Simulation summary

r2SCAN+rVV10 run on CuCoO3 (space group R-3, no. 148), Rh-for-Co substitution (Rh_Co), 1 out of 8 finished: average DOS within approximately ±0.4 eV of the Fermi level = 0.407 states/eV per atom, spin polarization near the Fermi level = -44.93 %, maximum spin magnetic moment on a single atom = 0.842 μ_B